Computed values

Zr6Co16Al7 (No. 225)
functional: r2SCAN
average partial charge on zirconium by Bader partitioning: 1.46 e
average partial charge on cobalt by Bader partitioning: -1.28 e
average partial charge on aluminum by Bader partitioning: 1.67 e

NaGa3O2F6 (No. 164)
functional: r2SCAN
average partial charge on sodium by Bader partitioning: 0.92 e
average partial charge on gallium by Bader partitioning: 2.09 e
average partial charge on oxygen by Bader partitioning: -1.26 e
average partial charge on fluorine by Bader partitioning: -0.78 e